First-principles data

Cd2MgSrO4 [Pmn21] by DFT (r2SCAN) (remark: without LO-TO splitting) => top zone-centre optical mode 557 cm⁻¹